Computed values

Within r²SCAN+rVV10//rev-vdW-DF2, Ru(Me-amd)2(CO)2 adsorbed on Ru(10-15) precovered with 1.8 Me-amd per nm² (1.69 nm² cell, Me-amd: N,N'-dimethylacetamidinate) (remark: the same calculation in rev-vdW-DF2 missed its lab check on clean surfaces; an adsorbed state may be short-lived; it binds differently on the clean surface) is found to have a shift in adsorption energy vs. the clean surface (positive if weaker) of 1.63 eV.
Within RPBE//rev-vdW-DF2, CHOH on acac-precovered Ir(111) (1.9 acac/nm²) (1.61 nm² cell, acac: acetylacetonate) (remark: the same calculation in rev-vdW-DF2 missed its lab check on clean surfaces; the clean surface's cell may differ in width) is found to have a shift in adsorption energy vs. the clean surface (positive if weaker) of 0.24 eV.